Computed values

When a Ga atom (bonded to 4 O; 3.71 Å from the defect) at interstitial H (charge +1; as a hydroxyl; nearest metals Ga at 2.4 Å, Ga at 2.4 Å, Ga at 2.6 Å, Ga at 2.7 Å and Ga at 3.4 Å) in glassy Ga2O3 is calculated with LAK on r²SCAN geometries (remark: such values missed their lab check; a learned potential made the glass), the ⁷¹Ga QCC (C_Q) is 10.9 MHz.
We ran HSE06 on r²SCAN geometries on a Ga atom (bonded to 5 O; 3.45 Å from the defect) at an O vacancy with one H 2.1 Å away (charge -1; as H on metal; the missing O was bonded to 3 Ga; the metals nearest to the vacant site are Ga at 1.5 Å, Ga at 1.7 Å, Ga at 2.5 Å, Ga at 3.5 Å and Zn at 3.5 Å) in amorphous gallium zinc oxide with an atomic Ga:Zn ratio of 5:1 (remark: such values missed their lab check; a learned potential made the glass; metals trap two of the electrons) and found that its ⁷¹Ga QCC (C_Q) is 11.3 MHz.
We ran LAK on r²SCAN geometries on a Ga atom (bonded to 4 O; to 5 O without the defect; 2.32 Å from the defect) at an O vacancy (charge +2; the missing O was bonded to 2 Ga and 1 Zn; nearest metals Ga at 2.0 Å, Ga at 2.3 Å, Ga at 2.6 Å, Zn at 2.7 Å and In at 3.4 Å) in non-crystalline In–Ga–Zn oxide with [In]:[Ga]:[Zn] = 1:4:1 (remark: such values missed their lab check; a learned potential made the glass; includes a lasting rearrangement of the glass) and found that its ⁷¹Ga QCC (C_Q) is 17.7 MHz.
We ran r2SCAN on a Ga atom (bonded to 4 O; 3.83 Å from the defect) at interstitial H (charge -1; as a hydroxyl; nearest metals Ga at 2.4 Å, Zn at 2.5 Å, Zn at 2.6 Å, Zn at 2.6 Å and Ga at 2.7 Å) in amorphous Ga-Zn oxide (Ga:Zn = 2:1) (remark: such values missed their lab check; a learned potential made the glass; metals trap two of the electrons; includes a lasting rearrangement of the glass) and found that its ⁷¹Ga QCC (C_Q) is 18.3 MHz and its asymmetry parameter of the nuclear quadrupole interaction is 0.28.